First-principles data

amorphous Si3N4 with 4.3 NH2 and 4.3 NH per nm² versus amorphous SiO2 with 4.1 OH per nm², initial uptake of dicarbonyl(methylcyclopentadienyl)(nitrosyl)molybdenum with no inhibitor, precursor at 10 Pa / transition-state theory on ωB97M-V//r2SCAN+rVV10 (no better than guessing on published processes) (remark: r2SCAN+rVV10 missed its lab check on sticking probabilities; first steps on ideal surfaces, not a film's selectivity; one patch of a glass that a learned potential made; the slab has a lower form; this approach missed its lab check on selectivity) / log10 of the uptake rate on Si3N4 over that on SiO2 (150 °C): 3.7 / log10 of the uptake rate on Si3N4 over that on SiO2 (250 °C): 3.1 / log10 of the uptake rate on Si3N4 over that on SiO2 (350 °C): 2.6